1. amorphous Si3N4 with 4.3 NH2 and 4.3 NH per nm², reaction N-[C4H8O]* + Ru(EtCp)(dmpd) → N-Ru(EtCp)* + [C4H8O]dmpd* (Ru(EtCp)(dmpd) = (2,4-dimethylpentadienyl)(ethylcyclopentadienyl)ruthenium) at a full inhibitor layer of butanal (bound by butanal → C4H8O*; 0.9 per nm²), 1.16 nm² cell, gas at 10 Pa: transition-state theory on optB88-vdW//r2SCAN+rVV10 (remark: not checked against measurements; crowded by its periodic images; from a constrained structure, not a true saddle; its edge-sharing tetrahedra may be unusually reactive; one patch of a glass that a learned potential made; the slab has a lower form; with estimated vibrations) decadic logarithm of the rate coefficient in s⁻¹ for reaction out of the adsorbed state at 250 °C -46.8
2. SiOCH, modeled as methylated amorphous SiO2 with 2.8 Si-CH3 and 1.4 OH per nm², reaction [C5H7O2]* + MoO2Cl2 → Cl* + [C5H7O2]MoO2Cl* at a full inhibitor layer of acetylacetone (enol) (bound by Hacac + OH* → C5H7O2* + H2O; 0.7 per nm²), lateral cell area 1.45 nm², under 10 Pa of gas: transition-state theory on ωB97M-V//r2SCAN+rVV10 (remark: not checked against measurements; from a constrained structure, not a true saddle; one patch of a glass that a learned potential made; the slab may have a lower form; with estimated vibrations) decadic logarithm of the rate coefficient in s⁻¹ for reaction out of the adsorbed state at 400 °C -3.0
3. clean Mo(110) surface, reaction AlEt3 → C6H14Al* + H* (by C-H scission; AlEt3 = triethylaluminium) at a full inhibitor layer of aniline (bound by aniline → C6H6N* + ½ H2; 2.6 per nm²), lateral cell area 1.54 nm², under 10 Pa of gas: transition-state theory on optB88-vdW//r2SCAN+rVV10 (remark: not checked against measurements; with estimated vibrations) decadic logarithm of the rate coefficient in s⁻¹ for reaction out of the adsorbed state at 250 °C -7.3
4. amorphous HfO2 film surface with an areal OH density of 6.7/nm², reaction [C4H9O3P]H* + HfCl4 → [C4H9O3P]HfCl3* + HCl at a full inhibitor layer of butylphosphonic acid (bound by BuPO3H2 + OH* → PC4H10O3* + H2O; 3.3 per nm²), less one molecule per cell,, lateral cell area 1.19 nm², under 10 Pa of gas: transition-state theory on HSE06-D3(BJ)//r2SCAN+rVV10 (remark: not checked against measurements; one patch of a glass that a learned potential made; the reference layer relaxed to a lower form; with estimated vibrations) decadic logarithm of the rate coefficient in s⁻¹ for reaction out of the adsorbed state at 250 °C 3.8
5. bare Ru(0001), reaction toluidine → C7H8N* + H* (by N-H scission; toluidine = p-toluidine), 1.01 nm² cell, gas at 10 Pa: transition-state theory on optB88-vdW//r2SCAN+rVV10 (remark: r2SCAN+rVV10 missed its lab check on sticking probabilities; with estimated vibrations) decadic logarithm of the rate coefficient in s⁻¹ for reaction out of the adsorbed state at 250 °C 5.9
6. amorphous Al2O3 film surface with an areal OH density of 7.2/nm², reaction O-[C5H15N2Si]* + MoO2Cl2 → O-MoOCl2(O[C5H15N2Si])* at a full inhibitor layer of tris(dimethylamino)(methyl)silane (bound by SiMe(NMe2)3 + H* → SiC5H15N2* + C2H7N; 1.8 per nm²), lateral cell area 1.11 nm², under 10 Pa of gas: transition-state theory on HSE06-D3(BJ)//r2SCAN+rVV10 (remark: not checked against measurements; one patch of a glass that a learned potential made; other bonds change too; the slab has a lower form; with estimated vibrations) decadic logarithm of the rate coefficient in s⁻¹ for reaction out of the adsorbed state at 400 °C 2.1
7. clean W(110) surface, reaction Mo(NtBu)2(NMe2)2 → Mo(NtBu)2(NMe2)* + NMe2* (Mo(NtBu)2(NMe2)2 = bis(tert-butylimido)bis(dimethylamido)molybdenum) at a full inhibitor layer of aniline (bound by aniline → C6H6N* + ½ H2; 2.0 per nm²), lateral cell area 1.48 nm², under 10 Pa of gas: transition-state theory on optB88-vdW//r2SCAN+rVV10 (remark: not checked against measurements; an unconfirmed saddle; with estimated vibrations) decadic logarithm of the rate coefficient in s⁻¹ for reaction out of the adsorbed state at 250 °C -2.4
8. clean Cu(111) surface, reaction Ru(EtCp)2 → Ru(EtCp)* + EtCp* (Ru(EtCp)2 = bis(ethylcyclopentadienyl)ruthenium) at a full inhibitor layer of pyrrole (bound by pyrrole → C4H4N* + ½ H2; 4.0 per nm²), lateral cell area 1.48 nm², under 10 Pa of gas: transition-state theory on optB88-vdW//r2SCAN+rVV10 (remark: not checked against measurements; from a constrained structure, not a true saddle; the inhibitors move aside, over an unknown barrier; with estimated vibrations) decadic logarithm of the rate coefficient in s⁻¹ for reaction out of the adsorbed state at 250 °C -20.6